Computed values

Pd₅InSe (P4/mmm), Br_Se center, 1 out of 4 | DFT-HSE06 | density of states within about 0.4 eV of the Fermi level 0.333 states/eV per atom
Y₃Pt₁₂Ga (P4/mmm), neutral Hᵢ center, calculated in a cell of 32 atoms | DFT-PBEsol | density of states within about 0.4 eV of the Fermi level 0.553 states/eV per atom
Ba₂Ag₄Sn₃Ge (P4̄m2) | rev-vdW-DF2 | density of states within about 0.4 eV of the Fermi level 0.471 states/eV per atom
Mo₈P₅ (Pm) | GAM | density of states within about 0.4 eV of the Fermi level 0.574 states/eV per atom